First-principles data

crystal; symmetry; case; theory; remark; result
ThCd3; P63/mmc; (0001) surface, 9.8 Å film; r²SCAN; -; "mean distance to the nearest neighbour 3.057 Å; distance between the film's outermost nuclei 7.516 Å; shortest distance between two atoms 2.997 Å"
In2TaNbP4Br4; -; sheet; PBE; -; "mean distance to the nearest neighbour 2.545 Å; height between the outermost atoms 3.175 Å; lattice constant a 7.466 Å; lattice constant b 13.78 Å; mean distance from Nb to its 3 nearest neighbours 2.398 Å; mean distance from Ta to its 3 nearest neighbours 2.411 Å"
hcp Y; P63/mmc; (0001) surface, 11.1 Å film; PBEsol; -; "mean distance to the nearest neighbour 3.429 Å; distance between the film's outermost nuclei 8.296 Å; shortest distance between two atoms 3.429 Å"
SnPtS2Se2; Pm; isolated sheet, 2 layers; PBE+D3(BJ); -; "mean distance to the nearest neighbour 2.479 Å; height between the outermost atoms 8.315 Å; mean spacing of the layers 5.391 Å"
(1 1 0)-oriented TaMn2Al surface; Fm-3m; 8.4 Å film; PBEsol; -; "mean distance to the nearest neighbour 2.525 Å; distance between the film's outermost nuclei 6.424 Å; shortest distance between two atoms 2.486 Å"
TiSnS2Se2; Pm; isolated sheet, 2 layers; PBE+D3(BJ); -; "mean distance to the nearest neighbour 2.504 Å; height between the outermost atoms 9.049 Å; mean spacing of the layers 5.899 Å"
CoCl2; P-3m1; isolated sheet, 2 layers; rev-vdW-DF2; -; "mean distance to the nearest neighbour 2.415 Å; height between the outermost atoms 8.422 Å; mean spacing of the layers 5.732 Å"
(0 1 0)-oriented Si2GeN4 surface; P21/m; 4.4 Å film; PBEsol; -; "mean distance to the nearest neighbour 1.700 Å; distance between the film's outermost nuclei 3.670 Å; shortest distance between two atoms 1.616 Å"
(1 1 1)-oriented Cs2GeCl6 surface; Fm-3m; 5.7 Å film; LDA; -; "mean distance to the nearest neighbour 2.551 Å; distance between the film's outermost nuclei 2.734 Å; shortest distance between two atoms 2.298 Å"
Hf2ZrSnSe4Te3S; -; isolated sheet; PBEsol; -; "mean distance to the nearest neighbour 2.671 Å; height between the outermost atoms 3.388 Å; lattice constant a 7.678 Å; lattice constant b 13.33 Å; mean distance from Zr to its 6 nearest neighbours 2.736 Å; mean distance from Sn to its 6 nearest neighbours 2.832 Å"
Ga2AlSbAs2; Imm2; (100) surface, 8.3 Å film; PBEsol; -; "mean distance to the nearest neighbour 2.486 Å; distance between the film's outermost nuclei 6.828 Å; shortest distance between two atoms 2.433 Å"
(11-20)-oriented β-Nb2N surface; -; 10.5 Å film; LDA; -; "mean distance to the nearest neighbour 2.098 Å; distance between the film's outermost nuclei 9.143 Å; shortest distance between two atoms 2.055 Å"
(1 1 0)-oriented rock-salt NbC surface; Fm-3m; 12.6 Å film; PBEsol; -; "mean distance to the nearest neighbour 2.169 Å; distance between the film's outermost nuclei 10.99 Å; shortest distance between two atoms 2.079 Å"
(1 1 0)-oriented HfGeTe4 surface; Cmc21; 3.8 Å film; PBE; -; "mean distance to the nearest neighbour 2.695 Å; distance between the film's outermost nuclei 4.435 Å; shortest distance between two atoms 2.622 Å"
(1 1 0)-oriented Mo2CoNi surface; Pmmm; 8.6 Å film; PBE; -; "mean distance to the nearest neighbour 2.543 Å; distance between the film's outermost nuclei 6.393 Å; shortest distance between two atoms 2.502 Å"
Sn2Ge2H; -; isolated sheet, with Cl for the outermost H; PBE; -; "mean distance to the nearest neighbour 2.486 Å; height between the outermost atoms 16.16 Å; distance from a replaced site to the nearest atom of the rest of the film 2.351 Å"
(0 1 0)-oriented FeCu4Al5 surface; C2/m; 4.0 Å film; PBEsol; -; "mean distance to the nearest neighbour 2.455 Å; distance between the film's outermost nuclei 2.287 Å; shortest distance between two atoms 2.415 Å"
IrNi2Au; Pmmm; (110) surface, 4.3 Å film; PBE; -; "mean distance to the nearest neighbour 2.543 Å; distance between the film's outermost nuclei 2.477 Å; shortest distance between two atoms 2.493 Å"
(1 0 0)-oriented LaAuSb2 surface; P4/nmm; 6.6 Å film; LDA; -; "mean distance to the nearest neighbour 2.912 Å; distance between the film's outermost nuclei 5.141 Å; shortest distance between two atoms 2.695 Å"
(11-20)-oriented layered LiMoO2 surface; R-3m; 4.1 Å film; PBEsol; -; "mean distance to the nearest neighbour 2.002 Å; distance between the film's outermost nuclei 2.824 Å; shortest distance between two atoms 1.977 Å"
(11-20)-oriented ε-Fe surface; -; 4.9 Å film; PBEsol; doubtful; "mean distance to the nearest neighbour 2.273 Å; distance between the film's outermost nuclei 3.388 Å; shortest distance between two atoms 2.256 Å"
(11-20)-oriented HfMoC surface; P3m1; 7.8 Å film; PBE; -; "mean distance to the nearest neighbour 2.106 Å; distance between the film's outermost nuclei 6.323 Å; shortest distance between two atoms 1.991 Å"
(11-20)-oriented KYS2 surface; R-3m; 4.1 Å film; r²SCAN; -; "mean distance to the nearest neighbour 2.736 Å; distance between the film's outermost nuclei 2.363 Å; shortest distance between two atoms 2.582 Å"
ZrSnTi2Se8; -; isolated sheet; PBE; -; "mean distance to the nearest neighbour 2.611 Å; height between the outermost atoms 3.179 Å; lattice constant a 7.383 Å; lattice constant b 12.94 Å; mean distance from Zr to its 6 nearest neighbours 2.692 Å; mean distance from Sn to its 6 nearest neighbours 2.730 Å"
(0 0 1)-oriented CoNi surface; Pmmn; 17.1 Å film; PBEsol; -; "mean distance to the nearest neighbour 2.400 Å; distance between the film's outermost nuclei 16.15 Å; shortest distance between two atoms 2.336 Å"
Ti; Fm-3m; (110) surface, 5.7 Å film; PBEsol; -; "mean distance to the nearest neighbour 2.695 Å; distance between the film's outermost nuclei 4.050 Å; shortest distance between two atoms 2.695 Å"
CsCrCl3; C2/m; (100) surface, 18.6 Å film; r²SCAN; not the ground state; "mean distance to the nearest neighbour 2.636 Å; distance between the film's outermost nuclei 16.74 Å; shortest distance between two atoms 2.374 Å"
zinc-blende CdTe; F-43m; (110) surface, 9.1 Å film; PBEsol; -; "mean distance to the nearest neighbour 2.772 Å; distance between the film's outermost nuclei 7.394 Å; shortest distance between two atoms 2.765 Å"
(0 1 0)-oriented IrAgTe4 surface; P21/c; 6.6 Å film; PBEsol; -; "mean distance to the nearest neighbour 2.633 Å; distance between the film's outermost nuclei 5.122 Å; shortest distance between two atoms 2.570 Å"
Hg5Se4Te; I-4m2; (100) surface, 6.6 Å film; r²SCAN; -; "mean distance to the nearest neighbour 2.653 Å; distance between the film's outermost nuclei 5.055 Å; shortest distance between two atoms 2.621 Å"
(1 1 1)-oriented Mo surface; Im-3m; 9.9 Å film; PBEsol; -; "mean distance to the nearest neighbour 2.564 Å; distance between the film's outermost nuclei 8.508 Å; shortest distance between two atoms 2.441 Å"
W; -; (110) film, about 9 Å thick, with Ta for the outermost W; PBEsol; -; "mean distance to the nearest neighbour 2.728 Å; height between the outermost atoms 6.731 Å; distance from a replaced site to the nearest atom of the rest of the film 2.750 Å"